{"formula": "Zr₃CdAl", "sg": "Cmmm, No. 65", "xc": "r²SCAN", "magnetic moment per atom [μ_B/atom]": 0.00}
{"formula": "KNa₂BP₂", "sg": "I4/mmm, No. 139", "xc": "r²SCAN+rVV10", "magnetic moment per atom [μ_B/atom]": 0.00}
{"formula": "Tl2O", "sg": "P42/mnm", "xc": "rev-vdW-DF2", "magnetic moment per atom [μ_B/atom]": 0.00}
{"formula": "ScSF", "sg": "Pmmn, No. 59", "xc": "r²SCAN+D4", "magnetic moment per atom [μ_B/atom]": 0.00}
{"formula": "wurtzite LiF", "sg": "P6₃mc, No. 186", "xc": "GGA-PBEsol", "magnetic moment per atom [μ_B/atom]": 0.00}
{"formula": "Y₃As₂Te", "sg": "P3̄m1, No. 164", "xc": "r²SCAN+rVV10", "magnetic moment per atom [μ_B/atom]": 0.00}
{"formula": "NiHfS₂", "sg": "P6₃mc, No. 186", "xc": "r²SCAN+rVV10", "magnetic moment per atom [μ_B/atom]": 0.00}
{"formula": "CaCoGe₂", "sg": "Cmcm, No. 63", "xc": "GGA-PBEsol", "magnetic moment per atom [μ_B/atom]": 0.00}
{"formula": "Ca₅Tl₄F₂", "sg": "I4/mmm, No. 139", "xc": "r²SCAN+rVV10", "magnetic moment per atom [μ_B/atom]": 0.00}
{"formula": "HfRuTe", "sg": "F4̄3m, No. 216", "xc": "r²SCAN", "magnetic moment per atom [μ_B/atom]": 0.00}
{"formula": "NaBCl₄", "sg": "I4₁/a, No. 88", "xc": "r²SCAN+rVV10", "magnetic moment per atom [μ_B/atom]": 0.00}
{"formula": "BaAl₂Ge₂O₈", "sg": "R3̄, No. 148", "xc": "r²SCAN", "magnetic moment per atom [μ_B/atom]": 0.00}